First-principles data

A (110) slab of SnFe5 (#12) (film 14.2 angstroms in thickness) was studied in r²SCAN, where its workfunction equals 3.76 eV.
Ga_Cu in CuAu I (1/16 substitution) was studied in r²SCAN, where its DOS within ~0.4 eV of E_F equals 0.288 states/eV per atom.